Calculated properties

a single Sn adatom at a B step (with a triangular microfacet) of Ag(111) was studied in transition-state theory on PBEsol with r²SCAN+rVV10's prefactor (remark: the same calculation in r2SCAN+rVV10 missed its lab check on barriers; the adatom is metastable, as it's lower once it enters or rearranges the surface), where its per-path rate constant for hopping along the foot of the step at 25 °C equals 1.3e+06 s⁻¹, its per-path rate constant for hopping along the foot of the step at 100 °C equals 2.2e+07 s⁻¹, its per-path rate constant for hopping along the foot of the step at 250 °C equals 5.4e+08 s⁻¹ and its per-path rate constant for hopping along the foot of the step at 400 °C equals 3.2e+09 s⁻¹.
a single In atom adsorbed at a close-packed step of Pt(100) was studied in transition-state theory on r²SCAN+rVV10 (remark: this method missed its lab check on barriers; the program warned about an electronic state), where its per-path rate constant for hopping along the foot of the step at 25 °C equals 250000 s⁻¹, its per-path rate constant for hopping along the foot of the step at 100 °C equals 6.8e+06 s⁻¹, its per-path rate constant for hopping along the foot of the step at 250 °C equals 2.9e+08 s⁻¹ and its per-path rate constant for hopping along the foot of the step at 400 °C equals 2.3e+09 s⁻¹.
Within transition-state theory on r²SCAN+rVV10, a single Ag adatom at a square-microfacet (A-type) step on the Ir(111) surface (remark: this method missed its lab check on barriers) is found to have a per-path rate constant for hopping along the foot of the step at 25 °C of 1.5e+06 s⁻¹, a per-path rate constant for hopping along the foot of the step at 100 °C of 2.8e+07 s⁻¹, a per-path rate constant for hopping along the foot of the step at 250 °C of 7.9e+08 s⁻¹ and a per-path rate constant for hopping along the foot of the step at 400 °C of 5e+09 s⁻¹.
a single Zr adatom at a B step (with a triangular microfacet) of Al(111) was studied in transition-state theory on RPBE with r²SCAN+rVV10's prefactor (remark: the same calculation in r2SCAN+rVV10 missed its lab check on barriers; the adatom is metastable, as it's lower once it enters or rearranges the surface; the prefactor is assumed, and may be tenfold off; only a scale, as the barrier is under 3 kT), where its per-path rate constant for hopping along the foot of the step at 400 °C equals 1.2e+11 s⁻¹.